DFT results

Crystal & Space group & Method & Bulk elastic modulus [GPa] \\
\hline
Au$_{9}$CuAg$_{2}$ & Cmmm & EAM (force field) & 155 \\